[HSE06] B4 OZn, Sn substitutional on Zn, charge +1, spin 1/2, about C3v symmetry (remark: probably depends on the cell's size): combined contribution of all oxygen atoms to the net spin magnetisation = 0.57 electrons, combined contribution of all tin atoms to the net spin magnetisation = 0.17 electrons, combined contribution of all zinc atoms to the net spin magnetisation = 0.25 electrons
[rev-vdW-DF2//r2SCAN+rVV10] amorphous SiO2 with 4.1×10¹⁴ OH/cm², reaction O-H* + Ru(EtCp)2 → O-Ru(EtCp)* + EtCpH (Ru(EtCp)2 = bis(ethylcyclopentadienyl)ruthenium) at a full inhibitor layer of butylphosphonic acid (bound by BuPO3H2 + OH* → PC4H10O3* + H2O; 3.4 per nm²), 1.45 nm² cell (remark: not checked against measurements; from a constrained structure, not a true saddle; one patch of a glass that a learned potential made; the slab has a lower form): energy of the transition state with respect to the separated reactants = 7.07 eV, activation barrier from the adsorbed state = 7.89 eV
[r2SCAN+rVV10] free-standing Al2O3(010) (θ parent phase, C2/m, thickness of 7 cation layers), indexed on a 11.8 × 2.9 × 5.6 Å cell, bare (remark: not checked against measurements; it may have no barrier to the lower form; only metastable): cation layer 1–2 spacing (surface layer = 1, avg. of both sides) = 1.547 angstrom, cation layer 2–3 spacing (surface layer = 1, avg. of both sides) = 1.437 angstrom, cation layer 3–4 spacing (surface layer = 1, avg. of both sides) = 1.462 angstrom
[PBEsol ΔSCF on HSE06 geometries] SiO2 on 4H-SiC(0001) and (000-1) (model 3), Si atom (bonded to 4 C at 1.83 to 1.89 Å; 1.8 Å from the defect's centre; 1.4 Å into the 4H-SiC from the interface at the C face (000-1) of 4H-SiC) at a C dangling bond (backed by three Si) (charge 0; spin moment 1 μB; 1.0 Å into the 4H-SiC from the interface at the C face (000-1) of 4H-SiC) in a stack (remark: atoms' shifts narrowly missed their lab check; one small model of the interface; the frozen core made Si's shifts 12% too large in test molecules): initial-state contribution to the Si 2p core-level shift relative to the same atom without the defect = -0.07 eV, final-state contribution to the Si 2p core-level shift relative to the same atom without the defect = -0.06 eV
[rev-vdW-DF2] the reaction CH2NH2* → CHNH2* + H* on Si-terminated hexagonal MoSi2(10-11): transition-state C–H bond length for the bond being broken = 1.53 angstrom, ν_imag of the transition state (magnitude, slab frozen) = 1048 cm⁻¹, net Bader charge of the adsorbate at the transition state = -1.01 e, zero-point energy correction to the forward activation energy = -0.17 eV
[HSE06 on r2SCAN+rVV10 geometries] polar Pca2₁ orthorhombic HfO2, (111) film at -2% biaxial strain, uniform polarization reversal through the tetragonal structure (remark: not checked against measurements): transition-state energy for polarization switching, relative to the initial polar state = 55.2 meV per formula unit
[r2SCAN+rVV10] bare tungsten(110), reaction [C2H5O]* + MoCl5 → Cl* + [C2H5O]MoCl4 at a full inhibitor layer of ethanol (bound by EtOH → C2H5O* + ½ H2; 6.7 per nm²), 1.48 nm² cell (remark: not checked against measurements; other bonds change too; the separated products may be too high): energy of the separated products relative to the separated reactants = -0.49 eV
[scalar-relativistic CCSD(T)] two-atom system of uncharged Ca and Ru in free space, lowest electronic state found, relative to the separate atoms (remark: not checked against measurements): two-body interaction energy at 1.3 Å separation = 25.10 eV, two-body interaction energy at 1.4 Å separation = 14.57 eV, two-body interaction energy at 1.5 Å separation = 8.015 eV, two-body interaction energy at 1.6 Å separation = 4.119 eV, two-body interaction energy at 1.8 Å separation = 0.943 eV
[r2SCAN+rVV10] monoclinic ZrO2(-111) hydroxylated to 4.5 bridged OH groups/nm², C atom (in C6H5S; bonded to 2 C and S) of reacted PhSH (split into C6H5S (on Zr) and H (on O)), coverage 0.75 per nm² (remark: other products may be lower): length of the shortest carbon–carbon bond = 1.39 angstrom, longest C–C bond length = 1.41 angstrom, r(C-S) = 1.76 angstrom, vertical distance above the highest heavy atom of the adsorbate-free surface = 1.8 angstrom
[PBEsol ΔSCF on r2SCAN+rVV10 geometries] gaseous tris(N,N'-diisopropylformamidinato)yttrium (Y(iPr-fmd)3), N atom (bonded to 2 C and Y; one of 6 alike), isolated molecule (remark: its lab check passed, but lacked some of these elements): binding energy E_b of the nitrogen 1s level with respect to the vacuum level on a scale anchored to one measured peak = 402.89 eV, N 1s CLS relative to N coordinated to 3 H in an isolated NH3 molecule = -2.63 eV
[ωB97M-V//ωB97X-D3(BJ)] gaseous SiMe(OMe)3, name: trimethoxy(methyl)silane: O 2p character of the orbital vacated on vertical ionization = 60 %, C 2p character of the orbital vacated on vertical ionization = 23 %, H 1s character of the orbital vacated on vertical ionization = 12 %, RMS radius of the vertically ionized orbital = 2.1 angstrom
[r2SCAN] amorphous form of InGaZnO4, O atom (bonded to 3 In; 1.93 Å from the defect) at interstitial H (charge -1; as a hydroxyl; nearest metals Ga at 2.3 Å, In at 2.8 Å, In at 2.9 Å, In at 3.2 Å and In at 3.3 Å) (remark: not checked against measurements; a learned potential made the glass; it may ionize in a larger cell; metals trap two of the electrons, and in HSE06 such forms are almost never as stable as charge +1; without the cell's charged background, about 0.2 eV higher per unit of positive charge; with the core hole its sign may differ): O 1s binding energy shift without final-state effects, relative to the O average in the defect-free film = -0.71 eV, initial-state ΔBE(O 1s) vs. the same atom without the defect = -0.33 eV
[scalar-relativistic r2SCAN] an isolated pair of neutral He and W atoms, lowest electronic state found, spin-unrestricted: net unpaired electron count at an internuclear distance of 0.35 Å = 4, net unpaired electron count at an internuclear distance of 0.4 Å = 4, net unpaired electron count at an internuclear distance of 0.45 Å = 4, net unpaired electron count at an internuclear distance of 0.5 Å = 4, net unpaired electron count at an internuclear distance of 0.7 Å = 2, net unpaired electron count at an internuclear distance of 1 Å = 4
[DD-RSH-CAM] zinc-blende Ge0.5Si0.5 in No. 216, Ag in an interstitial position: shortest Ag–Si bond length, q = +1 = 2.51 angstrom, shortest Ag–Si bond length, q = 0 = 2.51 angstrom
[scalar-relativistic r2SCAN] an isolated pair of neutral Ba and Tl atoms, lowest electronic state found: ΔE from the lowest to the next-lowest electronic configuration found at R = 1.4 Å = 0.88 eV, ΔE from the lowest to the next-lowest electronic configuration found at R = 1.5 Å = 0.77 eV, ΔE from the lowest to the next-lowest electronic configuration found at R = 1.6 Å = 0.66 eV, ΔE from the lowest to the next-lowest electronic configuration found at R = 1.8 Å = 0.44 eV, ΔE from the lowest to the next-lowest electronic configuration found at R = 2 Å = 0.22 eV, ΔE from the lowest to the next-lowest electronic configuration found at R = 2.2 Å = 0.02 eV
[B2GP-PLYP-D3(BJ)//ωB97X-D3(BJ)] gas-phase dissociation ScCl2(OEt) → ScCl(OEt) + Cl (remark: not checked against measurements): D_0 = 5.27 eV
[CCSD(T)//ωB97X-D3(BJ)] the gas-phase dissociation SnFCl2 → SnFCl + Cl (remark: not checked against measurements): D_0 = 1.65 eV
[LAK on r2SCAN geometries] amorphous InGaZnO_x (In/Ga/Zn molar ratio 2/2/1), O atom (bonded to 2 In and 2 Ga; 3.96 Å from the defect) at interstitial H (charge -1; as H on metal; nearest metals Ga at 1.7 Å, Zn at 1.8 Å, Zn at 2.7 Å, Ga at 3.0 Å and Ga at 3.1 Å) (remark: such values missed their lab check; a learned potential made the glass; usually not the lowest form at this charge): nuclear quadrupole coupling constant C_Q of ¹⁷O = -2.24 MHz
[r2SCAN-D4//ωB97X-D3(BJ)] gas-phase abstraction Ir(MeCp)(chd) + H → Ir(cyclo[C(CH2)CHCHCHCH])(chd) + H2, chd: 1,3-cyclohexadiene (remark: the same calculation in ωB97M-V missed its lab check on transition metals' reaction enthalpies): enthalpy change from reactants to products at 298 K = -66.6 kJ mol⁻¹
[transition-state theory on PBE0-D3(BJ)] gas-phase reaction ZnMe(NHEt) → ZnHMe + HN=CHMe (remark: not checked against measurements): common logarithm of the unimolecular rate coefficient in the high-pressure limit (s⁻¹), 200 °C = -5.3, common logarithm of the unimolecular rate coefficient in the high-pressure limit (s⁻¹), 300 °C = -2.0, common logarithm of the unimolecular rate coefficient in the high-pressure limit (s⁻¹), 400 °C = 0.3
[r2SCAN+rVV10] clean (110) surface of molybdenum, surface Mo atom (bonded to 10 Mo, and to 2 C of the adsorbate; 0.1 Å above the adsorbate-free surface's top heavy atom) beside intact adsorbed C2H4, coverage 0.89 per nm² (remark: at best metastable, as a reacted form is lower): length of the shortest molybdenum–molybdenum bond = 2.68 angstrom, longest Mo–Mo bond length = 3.17 angstrom, d_min(Mo_surf–C_ads) = 2.18 angstrom, distance from Mo to its farthest bonded C neighbour in the adsorbate = 2.41 angstrom
[r2SCAN with HSE06 band edges] ferroelectric LiNbO3 in R3c, W on Li's site, in the growth that favours it most, with chemical potentials relative to the elements of 0 eV for W and -2.22 eV for Li (remark: an unsure finite-size correction; not checked against measurements): defect formation energy at the valence band maximum (q = +5) = -16.64 eV, formation energy ΔE_f with the Fermi level at the center of the bandgap = -4.07 eV
[LC-ωPBE-D3(BJ)/SMD//B3LYP-D4] HF attack on an In(OH)2(H2O)-OIn(OH)2(H2O) cluster representing In2O3 with In–O bond rupture in aqueous medium, 3 further explicit waters, etchant at 1 mol/L, an alternative to the lowest path found, a path on which the metal first binds the new group (remark: this method missed its lab check; the metal has fewer neighbors than in many solids, so may react far more easily than its film; the metal may hold too few waters; ωB97M-V's barriers on metals are below measured ones; forms with a further bridge, which can be much lower, were left out): overall free-energy barrier ΔG‡ (25 °C, largest climb from the reactants or any earlier minimum) = 57.3 kJ mol⁻¹
[LC-ωPBE-D3(BJ)/SMD//B3LYP-D4] aqueous wet-etch step in which water, with help from NH3, breaks the Si-F bond of the fluorinated SiO2 model cluster Si(OSiH3)3-F, 3 further explicit waters, etchant at 1 mol/L, an alternative to the lowest path found, associative path (remark: this method missed its lab check): overall free-energy barrier ΔG‡ (25 °C, largest climb from the reactants or any earlier minimum) = 54.5 kJ mol⁻¹